Na2CuAuTe2 (P-6m2, #187); r2SCAN+rVV10; Vzz at the Au nucleus: 39.6 ×10²¹ V/m²; EFG asymmetry parameter η at the Au site: 0.00; magnitude of e²qQ/h at the Au site: 524 MHz; highest NQR transition frequency for Au: 262 MHz
Ca2AuZn7 (P-4m2, #115), 197Au Mössbauer spectrum; DFT-r2SCAN; nuclear quadrupole splitting of Au: -0.62 mm/s; Vzz at the Au nucleus: -5.85 ×10²¹ V/m²; EFG asymmetry parameter η at the Au site: 0.00
Zr6AuTe2 (P-62m, #189); DFT-r2SCAN; Vzz at the Au nucleus: -7.59 ×10²¹ V/m²; EFG asymmetry parameter η at the Au site: 0.00; magnitude of e²qQ/h at the Au site: 100 MHz; highest NQR transition frequency for Au: 50.2 MHz
rhombohedral perovskite lanthanum aluminum oxide, F_O-N_O associate; DFT-HSE06 (remark: the host may rearrange around F_O–N_O(+3)); (4+/3+) level relative to the valence band maximum: 1.11 eV; (4+/3+) level's depth below the conduction band minimum: 4.36 eV
6H SiC(0001)B/MgPSe3(0001); r2SCAN+rVV10; ideal work of separation (W_sep): 0.43 J/m^2; minimum interfacial distance: 2.54 angstrom; interfacial dipole energy: 0.81 eV
TaCo3Ga2 (P-3m1); r2SCAN with spin–orbit coupling; orbital magnetic moment of tantalum with spins along c: 0.009 Bohr magnetons; μ_orb of Ta (spins ∥ a): 0.018 Bohr magnetons
Hf3Fe2In3 (P-62m); r2SCAN with spin–orbit coupling; magnetocrystalline anisotropy constant: 1.22 MJ/m³; magnetocrystalline energy: 0.58 meV per magnetic atom
Y2Au (Cmc2_1, #36), 197Au Mössbauer spectrum; DFT-r2SCAN; nuclear quadrupole splitting of Au: 2.24 mm/s; Vzz at the Au nucleus: 19.7 ×10²¹ V/m²; EFG asymmetry parameter η at the Au site: 0.68
Ba4TiN4 (P-1, #2), Nb_Ti defect, μi fixed by the host's decomposition phases; r2SCAN with HSE06 band edges (remark: further charges may be stable); formation energy with the Fermi level at midgap: -0.35 eV
CrNi3Pd4 (C2/m, #12); DFT-r2SCAN; resistivity × MFP, worst axis: 17.6 ×10⁻¹⁶ Ω m²; spin polarization of the current: 25 %
In0.25Ga0.75P0.3125Sb0.6875/InAs heterojunction, pseudomorphic on GaSb(001); HSE06 with spin–orbit coupling; conduction band lineup (InAs measured from In0.25Ga0.75P0.3125Sb0.6875): -0.654 eV; calculated Eg(In0.25Ga0.75P0.3125Sb0.6875): 0.453 eV
Ba5Pt2O9 (P321, #150), Cl_O defect, 6g site at (0.18, 0.49, 0.03), under growth conditions most favorable to the defect; r2SCAN with HSE06 band edges; E_form at the VBM (q = +1): 0.49 eV; E_form at the VBM (q = 0): 2.12 eV